Calculations on intermetallic PdCu3Au (space group C2/c) with r²SCAN yield a smallest copper–copper separation d_min of 2.56 angstrom, a Pd–Cu nearest-neighbor distance of 2.63 angstrom and a Cu–Au nearest-neighbor distance of 2.64 angstrom. With r²SCAN, we obtain for holmium nickel carbide (HoNiC2) (space group Amm2) a smallest carbon–carbon separation d_min of 1.37 angstrom, a Ni–C nearest-neighbor distance of 1.92 angstrom and a Ho–C nearest-neighbor distance of 2.61 angstrom. With r²SCAN, we obtain for intermetallic CoNi2Ga4 (space group I4/mmm) a Co–Ga nearest-neighbor distance of 2.47 angstrom and a Ni–Ga nearest-neighbor distance of 2.47 angstrom. Calculations on barium palladium bromide (BaPdBr5) (space group C2/c) with r2SCAN+rVV10 yield a Pd–Br nearest-neighbor distance of 2.46 angstrom and a Ba–Br nearest-neighbor distance of 3.26 angstrom. Calculations on intermetallic ZrTi2Zn9 (space group R-3m) with r²SCAN yield a smallest zinc–zinc separation d_min of 2.48 angstrom, a Ti–Zn nearest-neighbor distance of 2.89 angstrom and a Zr–Zn nearest-neighbor distance of 2.92 angstrom. With r²SCAN, we obtain for calcium platinum zinc germanide (Ca2Pt4ZnGe3) (space group P-4m2) a Pt–Ge nearest-neighbor distance of 2.42 angstrom, a Pt–Zn nearest-neighbor distance of 2.53 angstrom and a Ca–Pt nearest-neighbor distance of 3.22 angstrom. Calculations on V12Al3As (space group Pmmm) with r²SCAN yield a smallest vanadium–vanadium separation d_min of 2.35 angstrom, a V–As nearest-neighbor distance of 2.64 angstrom and a V–Al nearest-neighbor distance of 2.66 angstrom. Calculations on CaMg14CoO16 (space group Pmmm) with r2SCAN+U yield a Mg–O nearest-neighbor distance of 2.01 angstrom, a Co–O nearest-neighbor distance of 2.02 angstrom and a Ca–O nearest-neighbor distance of 2.14 angstrom. With r²SCAN, we obtain for MnPd3Cu4 (space group Immm) a smallest copper–copper separation d_min of 2.53 angstrom, a Pd–Cu nearest-neighbor distance of 2.56 angstrom and a Mn–Pd nearest-neighbor distance of 2.66 angstrom. Calculations on lanthanum uranium nitride (La2UN4) (space group Pbam) with r²SCAN yield a U–N nearest-neighbor distance of 2.06 angstrom and a La–N nearest-neighbor distance of 2.49 angstrom. With r²SCAN, we obtain for SrCe2Se2F4 (space group I4/mmm) a Sr–F nearest-neighbor distance of 2.49 angstrom, a Ce–F nearest-neighbor distance of 2.60 angstrom and a Ce–Se nearest-neighbor distance of 3.04 angstrom. With r²SCAN, we obtain for Nb2Cr3Si (space group P63/mmc) a smallest chromium–chromium separation d_min of 2.34 angstrom, a Cr–Si nearest-neighbor distance of 2.49 angstrom and a Nb–Si nearest-neighbor distance of 2.84 angstrom. With r²SCAN, we obtain for merwinite (MgCa3Si2O8) a Si–O nearest-neighbor distance of 1.61 angstrom, a Mg–O nearest-neighbor distance of 2.00 angstrom and a Ca–O nearest-neighbor distance of 2.22 angstrom. Calculations on InZn2Pt2PdZr3 (space group Amm2) with r²SCAN yield a Pd–Zn nearest-neighbor distance of 2.58 angstrom, a Pd–In nearest-neighbor distance of 2.68 angstrom, a Pt–Zn nearest-neighbor distance of 2.69 angstrom, a Zr–Pd nearest-neighbor distance of 2.75 angstrom and a Zr–Pt nearest-neighbor distance of 2.75 angstrom. Calculations on YSc3Cu4 (space group P4/mmm) with r²SCAN yield a Sc–Cu nearest-neighbor distance of 2.78 angstrom and an Y–Cu nearest-neighbor distance of 2.93 angstrom. Calculations on intermetallic BaMgGa2Sn2 (space group P-3m1) with r²SCAN yield a Ga–Sn nearest-neighbor distance of 2.81 angstrom, a Mg–Ga nearest-neighbor distance of 3.04 angstrom and a Ba–Sn nearest-neighbor distance of 3.57 angstrom. Calculations on KSc5S8 (space group C2/m) with r²SCAN yield a Sc–S nearest-neighbor distance of 2.51 angstrom and a K–S nearest-neighbor distance of 3.43 angstrom. With r²SCAN, we obtain for niobium copper antimonide (Nb2CuSb3) (space group P-4m2) a Cu–Sb nearest-neighbor distance of 2.66 angstrom and a Nb–Sb nearest-neighbor distance of 2.86 angstrom. With r²SCAN, we obtain for intermetallic Mg3Pd2Zn7 (space group R-3m) a smallest zinc–zinc separation d_min of 2.53 angstrom, a Pd–Zn nearest-neighbor distance of 2.59 angstrom, a Mg–Pd nearest-neighbor distance of 2.95 angstrom and a Mg–Zn nearest-neighbor distance of 2.99 angstrom. With r2SCAN+rVV10, we obtain for Ba2AuSb3 (space group Fmmm) an Au–Sb nearest-neighbor distance of 2.66 angstrom and a Ba–Sb nearest-neighbor distance of 3.50 angstrom. With r2SCAN+rVV10, we obtain for cesium neptunium bromide (CsNpBr6) (space group C2/c) a Np–Br nearest-neighbor distance of 2.68 angstrom and a Cs–Br nearest-neighbor distance of 3.74 angstrom. Calculations on cesium potassium plutonium oxide (Cs2KPuO5) (space group Immm) with r²SCAN yield a Pu–O nearest-neighbor distance of 1.93 angstrom, a Cs–O nearest-neighbor distance of 3.02 angstrom and a K–O nearest-neighbor distance of 3.12 angstrom. With r2SCAN+rVV10, we obtain for rubidium vanadium telluride (Rb2VTe3) (space group P-1) a V–Te nearest-neighbor distance of 2.49 angstrom and a Rb–Te nearest-neighbor distance of 3.59 angstrom. With r2SCAN+rVV10, we obtain for thallium tin chloride (TlSn2Cl5) (space group I4/mcm) a Sn–Cl nearest-neighbor distance of 2.60 angstrom and a Tl–Cl nearest-neighbor distance of 3.35 angstrom.